Simulation summary

- clean Ru(0001), reaction Hacac → acac* + H* (by O-H scission; Hacac = acetylacetone (enol)), in-plane cell area 1.01 nm²: RPBE//r2SCAN+rVV10 (remark: not checked against measurements) energy of the adsorbed products relative to the separated reactants, with surface annealing 0.02 eV